DFT results

w-AlN, N_Al, charge -2, spin 1, about Cs symmetry, nucleus: N with 1 N at 1.33 Å, part of the defect and with the most spin by hybrid DFT (HSE06) -> principal ¹⁴N hyperfine value (smallest in size) -13.3 MHz, principal ¹⁴N hyperfine value (middle in size) 44.4 MHz, principal ¹⁴N hyperfine value (largest in size) 45.8 MHz, core-polarization part of the isotropic ¹⁴N hyperfine coupling -37.5 MHz
β-Si₃N₄ in No. 176, Oᵢ–P_Si complex, charge 0, spin 1/2, about Cs symmetry, nucleus: N with 3 Si at 1.73 Å, 2.8 Å from the atom with the most spin, mean of 2 alike by hybrid DFT (HSE06) -> principal ¹⁴N hyperfine value (smallest in size) 0.29 MHz, principal ¹⁴N hyperfine value (middle in size) 0.31 MHz, principal ¹⁴N hyperfine value (largest in size) 3.67 MHz, core-polarization part of the isotropic ¹⁴N hyperfine coupling -0.90 MHz